alpha-quartz SiO2, Al_Si-H_i associate, charge -1, spin 1/2, about C1 symmetry, nucleus: O with 1 Si at 1.57 Å and 1 Al at 1.73 Å, 2.42 Å from the atom with the most spin | HSE (remark: this charge is never the stable one) | ¹⁷O principal hyperfine coupling constant (smallest in magnitude) -5.43 MHz | ¹⁷O HFC principal value A_ii (second largest in magnitude) -5.49 MHz | oxygen-17 hyperfine interaction tensor eigenvalue farthest from zero -22.2 MHz | core-polarisation term of the isotropic ¹⁷O HFCC 4.23 MHz
amorphous InGaZnO4 of low density (5.53 g/cm³), Zn atom (bonded to 4 O; 2.49 Å from the defect) at an O vacancy holding two H (charge +2; as one H on metal and a hydroxyl; the missing O was bonded to 1 Ga and 2 Zn; nearest metals Ga at 2.1 Å, Zn at 2.2 Å, Zn at 2.5 Å, Zn at 3.3 Å and Ga at 3.9 Å) | r²SCAN (remark: not checked against measurements; a learned potential made the glass; without the cell's charged background, about 0.2 eV higher per unit of positive charge; with the core hole its sign may differ) | ΔE_B(Zn 1s, initial state) with respect to the pristine-film Zn average 0.18 eV | initial-state Zn 1s core-level binding energy shift relative to the same atom in the defect-free structure 0.55 eV